gaseous PtCl3, name: platinum trichloride
functional: ωB97M-V without VV10//ωB97X-D3(BJ)
remark: not checked against measurements
α_iso (static, electronic): 13.5 Å³

pristine (110) facet of Ta, ordered monolayer of the thiol C2H6S (R-SH → RS* + ½ H2, R = ethyl), Γ = 4.35 molecules nm⁻², 1/cell
functional: BEEF-vdW on rev-vdW-DF2 geometries
remark: not checked against measurements
ΔE_rxn per molecule (vs uncoated surface + gas, negative if favourable): -2.55 eV
φ (uncoated substrate): 5.01 eV

amorphous Si₃N₄ with NH₂ and NH surface densities of 4.3 and 4.3 nm⁻², respectively, N atom (bonded to 2 C and Ti; one of 3 alike) of intact adsorbed Ti(NMe2)4, areal coverage of 0.86 per square nanometer
functional: r2SCAN on r2SCAN+rVV10 geometries
remark: one small patch, and a learned potential made the glass; the surface is metastable, as it has a lower form; partly dissociated, with a bond stretched by over 18%; a bond of the surface opens
ground-state q_Bader(N): -1.24 e
Bader charge of N with the core hole (hole charge included): -1.18 e
Bader electron gain ΔN of the adsorbate in response to core ionization (overestimates the transferred charge): 0.12
initial-state N 1s CLS range over like atoms (max − min): 0.29 eV

amorphous SiO₂ with 4.1 OH/nm², reaction O-H* + Hf(OtBu)4 → O-Hf(OtBu)3* + tBuOH (Hf(OtBu)4 = tetrakis(tert-butoxo)hafnium) at a full inhibitor layer of bis(dimethylamino)dimethylsilane (bound by SiMe2(NMe2)2 + H* → SiC4H12N* + C2H7N; 2.1 per nm²), less one molecule per cell,, 1.45 nm² periodic slab, gas held at 10 Pa
functional: transition-state theory on optB88-vdW//r2SCAN+rVV10
remark: not checked against measurements; one patch of a glass that a learned potential made; the reference layer relaxed to a lower form; the slab has a lower form; with estimated vibrations
base-10 logarithm of the reverse rate coefficient in s⁻¹ at 250 °C: 9.6
E_A (Arrhenius) for volatile product desorption at 250 °C: 0.28 eV
lg(k_des/s⁻¹) for gaseous product desorption, T = 250 °C: 11.8
log10 of the reaction probability at 250 °C: -0.8

surface reaction Co(CO)₃(NO)_ads → Co(CO)₃_ads + NO_ads at the Al/Co-terminated (110) surface of CoAl
functional: r2SCAN+rVV10//rev-vdW-DF2
remark: this method puts whole depositions too far uphill; the slab's lower magnetic state isn't used
reaction energy with each species adsorbed separately: -0.86 eV

Y-Co-Al compound YCoAl₂ [Cmcm], relaxed using the r2SCAN functional, a the shortest axis and b the longest
functional: PBEsol + Boltzmann transport with a constant mean free path
remark: the same calculation in r2SCAN missed its lab check
ordinary low-field Hall coefficient R_H for B ∥ a at 295 K (negative for electrons): -3.48 ×10⁻¹⁰ m³/C
normal Hall coefficient at 295 K (low field along b, negative for n-type conduction): 0.940 ×10⁻¹⁰ m³/C
ordinary weak-field Hall coefficient at 295 K with the field along the c axis (negative for electron-like carriers): -1.08 ×10⁻¹⁰ m³/C
direction-averaged initial slope dρ_H/dB of the ordinary Hall resistivity at 295 K (negative if electron-like): -1.21 ×10⁻¹⁰ m³/C

the gas-phase ligand exchange Si(CH3)3(N(CH3)2) + Zn(C2H5)2 → Si(CH2CH3)(CH3)2(N(CH3)2) + Zn(C2H5)(CH3)
functional: transition-state theory with Eckart tunneling on PBE0-D3(BJ)//ωB97X-D3(BJ)
remark: not checked against measurements
log10(k_∞/cm³ molecule⁻¹ s⁻¹) at 100 °C: -39.2
log10(k_∞/cm³ molecule⁻¹ s⁻¹) at 200 °C: -34.6
log10(k_∞/cm³ molecule⁻¹ s⁻¹) at 300 °C: -31.6
log10(k_∞/cm³ molecule⁻¹ s⁻¹) at 400 °C: -29.5

(10-10) slab in vacuum with 6 cation layers cleaved from bulk wurtzite AlN (space group P6_3mc), 2×1 slab, coverage of 2 NH₃ per 31 Å² on each face
functional: r2SCAN+rVV10
remark: not checked against measurements
polar displacement at the film center normalized to the bulk value (along the bulk polar direction): 100 %
magnitude of the in-plane cation–anion polar displacement at the film center: 0.588 Å
abs. OOP polar displacement, cations vs. anions, film center: 0.000 Å

amorphous In-Ga-Zn-O (In:Ga:Zn = 3:1:2), O atom (bonded to 3 In and 1 Zn at 1.98 to 2.23 Å), quenched structure 3, no defects
functional: r2SCAN with semicore states
remark: such values missed their lab check; a learned potential made the glass
¹⁷O QCC (C_Q): -1.89 MHz

reaction IrH₂F(g) + e⁻ → IrH₂⁺(g) + F⁻(g) + e⁻
functional: B2GP-PLYP-D3(BJ)//ωB97X-D3(BJ)
remark: not checked against measurements
thermodynamic threshold (T = 0 K): 9.42 eV

3C-SiC, Be_C, q = +4, Be relaxed off-site to a vacancy–interstitial-like geometry, no electron–phonon scattering, defect density 1e20 cm⁻³
functional: r2SCAN + T-matrix and Boltzmann transport
remark: this method missed its lab check on dopants that give free carriers
mean phonon-defect scattering rate τ⁻¹ at 2 THz from the mass perturbation V_M alone: 0.00073 ns⁻¹
mean phonon-defect scattering rate τ⁻¹ at 3 THz from the mass perturbation V_M alone: 0.0038 ns⁻¹
mean phonon-defect scattering rate τ⁻¹ at 4 THz from the mass perturbation V_M alone: 0.012 ns⁻¹
mean phonon-defect scattering rate τ⁻¹ at 6 THz from the mass perturbation V_M alone: 0.069 ns⁻¹
mean phonon-defect scattering rate τ⁻¹ at 8 THz from the mass perturbation V_M alone: 0.28 ns⁻¹
mean phonon-defect scattering rate τ⁻¹ at 12 THz from the mass perturbation V_M alone: 0.49 ns⁻¹

the gas-phase dissociative electron attachment e⁻ + Cl2 → Cl⁻ + Cl, parent molecule: chlorine
functional: ωB97M-V//ωB97X-D3(BJ)
remark: not checked against measurements
thermodynamic threshold (T = 0 K): -1.09 eV

bare W(110), Si2Cl6 adsorbed on a full inhibitor layer of butanethiol (bound by BuSH → C4H9* + S* + ½ H2; 2.7 per nm²), 1.48 nm² cell
functional: transition-state theory on rev-vdW-DF2//r2SCAN+rVV10
remark: not checked against measurements; with estimated vibrations
log10[k_des,mol (s⁻¹)] at 250 °C: 12.4

GaN in the NaCl (B1) structure containing 4.17% lutetium on the metal sites, stress-free, Ga₄₆Lu₂N₄₈ SQS supercell, one configuration
functional: r2SCAN+rVV10
Ga effective coordination number: 5.9
average length of bonds to Ga: 2.111 Å
Lu effective coordination number: 6.0
average length of bonds to Lu: 2.242 Å
N effective coordination number: 5.9
average length of bonds to N: 2.115 Å

amorphous InGaZnO4, O atom (neighbours Zn at 1.99 Å (which has 4 O), In at 2.01 Å (5 O), In at 2.18 Å (6 O); 3.32 Å from the defect) at an O vacancy (charge 0; the missing O was bonded to 1 In and 3 Zn; nearest metals Zn at 1.6 Å, In at 1.7 Å, Zn at 1.8 Å, Zn at 2.8 Å and Zn at 3.3 Å)
functional: r2SCAN with a full core hole
remark: such values missed their lab check; a learned potential made the glass; includes a lasting rearrangement of the glass
oxygen K-edge absorption threshold shift ΔE relative to the same atom in the absence of the defect: -0.78 eV
defect-induced shift of the same atom's O K-edge absorption centroid: 0.18 eV

added hydrogen atom in amorphous MoN, in one cell, at the highest saddle of the easiest endless path, with nearby atoms Mo 1.70, Mo 1.76, Mo 1.78, N 1.92 Å away, without zero-point energy
functional: RPBE on rescaled r2SCAN geometries
remark: not checked against measurements; for H in metallic glasses such barriers are mostly above the measured ones; a learned potential made the glass
per-atom permeation barrier relative to gaseous H₂: 1.30 eV
activation barrier for diffusion: 1.37 eV

TiO₂ in the rutile structure, (110) thin film, 0% in-plane biaxial strain, P42/mnm structure, parent rutile axes a ≤ b
functional: DFT-LDA
remark: the same calculation in PBEsol on the r2SCAN+rVV10 structure missed its lab check
ε_∞ along a: 7.44
high-frequency dielectric constant along b: 7.44
high-frequency dielectric constant along c: 8.87

iodine incorporated at one Si lattice site 2.7 Å beneath the IrSi(011) surface (Si-terminated), b < a < c setting
functional: BEEF-vdW on rescaled rev-vdW-DF2 geometries
remark: the same calculation in rev-vdW-DF2 missed its lab check on pure metals; a whole plane shifted sideways, so it may depend on the slab's size
substitution energy of I for Si (I referenced to gas-phase HI minus ½ H₂, Si to solid Si): 4.17 eV

bare RuAl (110) substrate, surface Al atom (bonded to 6 Ru and 3 Al, and to C and Ru of the adsorbate; level with the adsorbate-free surface's top heavy atom) beside intact adsorbed tricarbonyl(1,3-cyclohexadiene)ruthenium, areal coverage of 1.00 per square nanometer
functional: r2SCAN ΔSCF on r2SCAN+rVV10 geometries
remark: its lab check passed, but had no case like this
Al 2p3/2 binding energy shift relative to the substrate peak: 0.43 eV
ΔBE_initial(Al 2p3/2) vs. substrate peak: 0.50 eV
core-hole screening contribution to the Al 2p3/2 BE shift relative to the substrate signal: -0.07 eV

the reaction TiI4* → TiI3* + I* on Al-terminated γ-TiAl(110)
functional: harmonic transition-state theory on rev-vdW-DF2
remark: this method missed its lab check on barriers; DFT didn't follow the whole path
log₁₀(k_−1/s⁻¹), reverse step, per site with θ = 1 for each reacting adsorbate, T = 300 °C: -1.9
common logarithm of the reaction probability per molecule striking the surface from the gas at 300 °C: 0.0

hydrogenated a-SiCN containing 39 atom % H (Si₃₆N₂₂C₂₈H₅₄ supercell), reaction Si-C + HF → Si-F + H-C of one molecule with one Si-C bond, scission of one 1.92 Å bond chosen for its low-lying transition state, with 2 N and 2 C around the attacked silicon and 1 H and 3 Si around the leaving carbon, whose other bonds lie 93°, 102° and 146° from it
functional: transition-state theory on r2SCAN+rVV10
remark: not checked against measurements; the glass is a bond-switching model; no tunnelling or back reaction
pre-exponential factor including the ZPE term at 25 °C (log10 of the value in s⁻¹): 13.8
log10 of the first-order rate constant in s⁻¹ at 400 °C for a molecule adjacent to the bond: 8.6
common logarithm of the rate per bond in s⁻¹ at sorption equilibrium with 1 bar of gas at 400 °C: 4.8
pre-exponential factor including the ZPE term at 400 °C (log10 of the value in s⁻¹): 12.8
log10 of the first-order rate constant in s⁻¹ at 900 °C for a molecule adjacent to the bond: 10.1
common logarithm of the rate per bond in s⁻¹ at sorption equilibrium with 1 bar of gas at 900 °C: 5.3

CuAu-I GaAlAs₂, Cu_Ga, ordered structure, atoms exchanged with the bulk elements
functional: rev-vdW-DF2 with HSE06 band edges
remark: not checked against measurements
E_form (E_F at midgap): 1.58 eV
favoured charge state with the Fermi energy at the middle of the band gap: -2 e

neutral I atom interacting with a neutral Lu atom in vacuum, lowest state found, head-on (180° c.m. scattering), c.m. energies
functional: scalar-relativistic CCSD(T)
remark: not checked against measurements
classical turning point at 1 eV: 2.072 Å
classical turning point at 3 eV: 1.996 Å
classical turning point at 10 eV: 1.826 Å
classical turning point at 30 eV: 1.587 Å
classical turning point at 100 eV: 1.269 Å
classical turning point at 300 eV: 0.996 Å

hexagonal SiC (4H, P6₃mc) containing 7.6×10²⁰ Ga atoms/cm³ in place of 1.56% of the Si atoms, periodic supercell, dopant charge state q = 0, h site next to 4 C, undoped r2SCAN cell parameters, site point group 3m, SOC not included
functional: HSE06 on r2SCAN geometries
remark: not checked against measurements; another form is close in energy, and other methods may prefer it
energy difference between the valence band edge and the Fermi level (E_v − E_F): 0.125 eV
distance of the Fermi level below the bottom of the conduction band: 3.173 eV

Al3Lu [Pm-3m], Lu vacancy
functional: RPBE
remark: the same calculation in r2SCAN missed its lab check on diffusion in compounds; a lower path may exist
diffusion barrier: 3.22 eV
activation enthalpy of diffusion, ΔH_f + ΔH_m, at stoichiometry and 300 °C: 4.32 eV

alpha-Ti [P6₃/mmc], Pt_Ti
functional: DFT (PBEsol)
remark: this method missed its lab check
relaxation volume ΔV_rel: -4.1 Å³
slope of the defect formation energy versus biaxial strain in the (001) plane (tensile positive): 41 meV/%
dE_f/dε (uniaxial stress ∥ [100], tensile ε > 0): 12 meV/%

cyclo[CH₂CH₂CH₂CH₂CH₂CH₂]* → cyclo[CH₂CH₂CH₂CH₂CH₂CH]* + H* on Mo(110)
functional: harmonic transition-state theory on rev-vdW-DF2
remark: this method missed its lab check on barriers
log10 of the rate constant of the forward reaction in s⁻¹ at 200 °C: 6.6
log10 of the rate constant of the forward reaction in s⁻¹ at 300 °C: 7.6
log10 of the rate constant of the forward reaction in s⁻¹ at 400 °C: 8.4
log₁₀(k_−1/s⁻¹), reverse step, per site with θ = 1 for each reacting adsorbate, T = 300 °C: 4.5
common logarithm of the reaction probability per molecule striking the surface from the gas at 300 °C: -2.0

surface reaction SiC(a) → C(a) + Si(a) on the Ru(0001) facet
functional: RPBE//rev-vdW-DF2
activation energy from the adsorbed reactant: 0.39 eV

p(2×2)-O/Ir(111) (0.25 ML, fcc hollow), Co atom (in C10H10Co2O4; bonded to 3 C and Co, and to 4 Ir of the surface) of reacted dicobalt hexacarbonyl tert-butylacetylene (split into C10H10Co2O4 (on Ir), CO (on Ir and O) and CO2 (with O from the slab, with no bond to the surface)), areal coverage of 0.98 per square nanometer
functional: PBEsol ΔSCF on r2SCAN+rVV10 geometries
remark: not checked against measurements; other products may be lower; less sure for a transition metal in a compound
core-level Co 2p3/2 binding-energy shift (relative to Co bonded to 5 C and Co in gaseous CCTBA, after adding the adsorbate-free surface's work function): -2.18 eV

δ-phase ZnCl₂(100), reaction Zn(acac)* + Cl* + Hacac(g) → Zn(acac)2* + HCl(g) at a top Zn atom (originally bonded to 4 Cl), 1.82 nm^2 surface supercell
functional: RPBE//r2SCAN+rVV10
remark: not checked against measurements
reaction energy of the ligand uptake step: 1.54 eV

dipolar dissociation (DD) channel e⁻ + C₂F₅CH=CH₂ → F⁻ + [CF₃CFCHCH₂]⁺ + e⁻ (gas phase), parent molecule: 3,3,4,4,4-pentafluoro-1-butene
functional: B2GP-PLYP-D3(BJ)//ωB97X-D3(BJ)
remark: not checked against measurements
thermodynamic threshold (T = 0 K): 9.41 eV

gas-phase dissociative ionization e⁻ + AlH(NMe2) → AlH⁺ + NMe2 + 2 e⁻
functional: r2SCAN-D4//ωB97X-D3(BJ)
remark: not checked against measurements
thermodynamic threshold (T = 0 K): 10.63 eV